| crystal | case | method | remark | result |
|---|---|---|---|---|
| hydroxylated monoclinic HfO<sub>2</sub>(001) surface (7.6 bridging OH/nm²) | O atom (in C4H13HfN2O; bonded to H and Hf, and to Hf of the surface) of the adsorbed product of the step O-Hf(NMe2)3* + H2O → O-Hf(NMe2)2(OH)* + HNMe2 (earlier: Hf(NMe2)4 binds at O-H and loses NMe2 as HNMe2), coverage 0.95 per nm² | r²SCAN on r²SCAN+rVV10 geometries | the product may have lower forms | atoms-in-molecules (AIM) charge on O in the ground state -1.32 e; Q<sub>Bader</sub> of O (final state, incl. core-hole charge) -0.82 e; Bader electron gain ΔN of the adsorbate in response to core ionization (overestimates the transferred charge) 0.20 |
| hydroxylated monoclinic ZrO<sub>2</sub>(-111) surface (4.5 bridging OH/nm²) | surface O atom (bonded to 3 Zr, and to Si of the adsorbate; 0.8 Å below the adsorbate-free surface's top heavy atom) beside intact adsorbed Si(nPr)(OMe)3, coverage 0.75 per nm² | r²SCAN on r²SCAN+rVV10 geometries | a bond of the surface opens | atoms-in-molecules (AIM) charge on O in the ground state -1.47 e; Q<sub>Bader</sub> of O (final state, incl. core-hole charge) -0.88 e |